Calculated properties

A neutral Ti-on-Te antisite (next to 3 Hf) in a sheet of TiHf$_2$Se$_2$Te$_4$ (27-atom supercell, referenced to the pure elements) was studied in DFT (PBEsol), where its E$_f$ equals 3.36 eV.
A neutral In-on-Ca antisite defect (In_Ca) in Al₅Ba₄CaIn (space group No. 187) (44 atoms per supercell, pure elements as reference) was studied in hybrid DFT (HSE06) (remark: doubtful: it includes the strain energy of another functional's geometry), where its E$_f$ equals 0.49 eV.
Within r2SCAN+rVV10, a neutral vacancy on the Sr sublattice in CoRhSr$_2$Si$_2$ (space group P-4m2, #115) (24-atom supercell, referenced to the pure elements) is found to have an E$_f$ of 2.75 eV.
Within hybrid DFT (HSE06), a neutral Ni vacancy in SrMoNiP2 (space group I-4m2) (25-atom cell, from the pure elements) (remark: doubtful: it includes the strain energy of another functional's geometry) is found to have an E$_f$ of 1.89 eV.
Within SCAN, the neutral Ar interstitial in PtNaRbF$_6$ (space group P312, #149) (27-atom supercell, referenced to the pure elements) (remark: doubtful: it includes the strain energy of another functional's geometry) is found to have an E$_f$ of 0.41 eV.
A neutral Sr interstitial in Cs2SrCdCl6 (space group Fm-3m) (30-atom cell, from the pure elements) was studied in DFT-LDA (remark: doubtful: it includes the strain energy of another functional's geometry), where its E$_f$ equals 0.94 eV.
Within SevenNet-l3i5 (machine-learned potential), a neutral Zn-on-Ge antisite in ordered ZnSi$_{0.5}$Ge$_{0.5}$P$_2$ (space group I-4, #82) (40-atom supercell, referenced to the pure elements) is found to have an E$_f$ of -0.13 eV.
A neutral vacancy on the Cr sublattice in CrN$_2$ (space group P-6m2, #187) (N-rich environment, 36 atoms per supercell) was studied in hybrid DFT (HSE06) (remark: doubtful: it includes the strain energy of another functional's geometry), where its E$_f$ equals 7.07 eV.
Within DFT-LDA, a neutral vacancy on the As sublattice (next to 2 B) in In$_2$B$_2$PAs$_3$ (space group Cm, #8) (32-atom supercell, referenced to the pure elements) (remark: doubtful: it includes the strain energy of another functional's geometry) is found to have an E$_f$ of 0.96 eV.
A neutral Na vacancy in RbNa2Cu3P2 (space group R-3m) (32-atom cell, from the pure elements) was studied in DFT (r2SCAN), where its E$_f$ equals 1.67 eV.
A neutral vacancy on the Zr sublattice (site 3 of 3) in Zr$_5$HfC$_5$ (space group P-1, #2) (33-atom supercell, referenced to the pure elements) was studied in r2SCAN+SOC (remark: doubtful: it includes the strain energy of another functional's geometry), where its E$_f$ equals 6.50 eV.
A neutral vacancy on the Zr sublattice (site 2 of 3) in Zr$_6$Ba$_2$O$_{13}$ (space group C2/m, #12) (42-atom supercell, referenced to the pure elements) was studied in mBEEF (remark: doubtful: it includes the strain energy of another functional's geometry), where its E$_f$ equals -0.22 eV.
Within r2SCAN+rVV10, a neutral Zn-on-Si antisite in SnZn$_2$Si$_2$O$_8$ (space group C2/m, #12) (26-atom supercell, referenced to the pure elements) is found to have an E$_f$ of 6.21 eV.
A neutral vacancy on the In sublattice (next to 1 Ga and 3 Te) in ordered In$_{0.5}$Ga$_{0.5}$Se$_{0.5}$Te$_{0.5}$ (space group R3m, #160) (32-atom supercell, referenced to the pure elements) was studied in r2SCAN+D3(BJ), where its E$_f$ equals 2.66 eV.
A neutral O vacancy (site 2 of 4) in La3CuO6 (space group Cmc21) (40-atom cell, from the pure elements) was studied in MACE-MPA-0 (machine-learned potential), where its E$_f$ equals 0.66 eV.
A neutral vacancy on the Ru sublattice (14-fold site) in Ru$_6$GeSi$_5$ (space group Pmmm, #47) (24-atom supercell, referenced to the pure elements) was studied in DFT-LDA (remark: doubtful: it includes the strain energy of another functional's geometry), where its E$_f$ equals 2.22 eV.
A neutral Ge-on-Si antisite (site 2 of 3) in ordered CoNiSi$_{1.5}$Ge$_{2.5}$ (space group Cm, #8) (36-atom supercell, referenced to the pure elements) was studied in DFT (PBEsol), where its E$_f$ equals 0.28 eV.
The neutral Li interstitial in Ge$_5$Si (space group R32, #155) (Ge-rich environment, 48 atoms per supercell) was studied in DFT-LDA (remark: doubtful: it includes the strain energy of another functional's geometry), where its E$_f$ equals -0.11 eV.
Within PET-OMat-S (machine-learned potential), a neutral vacancy on the Ti sublattice (site 4 of 4) in BiInTi$_6$ (space group Amm2, #38) (32-atom supercell, referenced to the pure elements) is found to have an E$_f$ of 1.26 eV.
A neutral vacancy on the Sr sublattice in Sn$_3$GaZn$_4$Sr$_2$ (space group P-4m2, #115) (30-atom supercell, referenced to the pure elements) was studied in hybrid DFT (HSE06) (remark: doubtful: it includes the strain energy of another functional's geometry), where its E$_f$ equals 2.92 eV.
Within MACE-MPA-0 (machine-learned potential), a neutral Y-on-Zn antisite in Zn$_4$RuY (space group F-43m, #216) (24-atom supercell, referenced to the pure elements) is found to have an E$_f$ of 2.42 eV.
Within DFT (PBEsol), a neutral Mo-on-Ta antisite in MoNbTaP$_3$ (space group Amm2, #38) (30-atom supercell, referenced to the pure elements) is found to have an E$_f$ of 0.64 eV.
A neutral Al-on-Ge antisite in Cu2Sb-type AlMnGe (24-atom supercell, referenced to the pure elements) was studied in DFT (r2SCAN), where its E$_f$ equals 0.17 eV.
Within PET-OMAD-S (machine-learned potential), a neutral vacancy on the Pb sublattice (site 2 of 3) in SnPb$_5$Te$_6$ (space group P2/m, #10) (24-atom supercell, referenced to the pure elements) is found to have an E$_f$ of 1.42 eV.
A neutral Co-on-Ni antisite (site 1 of 3) in Co3Ni5 (space group P2/m) (32-atom cell, Ni-rich) was studied in DFT (r2SCAN), where its E$_f$ equals 0.08 eV.
Within hybrid DFT (HSE06), a neutral Te-on-Bi antisite in Pt2BiTe3 (space group P-3m1) (36-atom cell, from the pure elements) (remark: doubtful: it includes the strain energy of another functional's geometry) is found to have an E$_f$ of -0.40 eV.
Within SevenNet-0 (machine-learned potential), a neutral Sc-on-Y antisite (site 2 of 2) in ordered YSc$_{1.5}$In$_{0.5}$N$_3$ (space group Pmm2, #25) (24-atom supercell, referenced to the pure elements) is found to have an E$_f$ of -0.49 eV.
A neutral vacancy on the Si sublattice (3-fold site) in Cu$_4$Sc$_3$Si$_4$ (space group C2/m, #12) (33-atom supercell, referenced to the pure elements) was studied in PET-OMat-S (machine-learned potential), where its E$_f$ equals 2.48 eV.
A neutral vacancy on the Mg sublattice (next to 4 Ga and 5 Mg) in Ga$_2$Mg$_3$Ba (space group P-1, #2) (36-atom supercell, referenced to the pure elements) was studied in AM05 (remark: doubtful: it includes the strain energy of another functional's geometry), where its E$_f$ equals 1.49 eV.
A neutral vacancy on the Zn sublattice in Zn$_2$AuBaGe (space group I4mm, #107) (25-atom supercell, referenced to the pure elements) was studied in hybrid DFT (HSE06) (remark: doubtful: it includes the strain energy of another functional's geometry), where its E$_f$ equals 0.87 eV.
A neutral Sr vacancy (8-fold site) in Sr3LaPd4 (space group P4/mmm) (32-atom cell, from the pure elements) was studied in DFT (r2SCAN), where its E$_f$ equals 2.29 eV.
A neutral Mn-on-Ga antisite in MnGaAl (space group P42/mmc) (24-atom cell, from the pure elements) was studied in MACE-MPA-0 (machine-learned potential), where its E$_f$ equals 1.11 eV.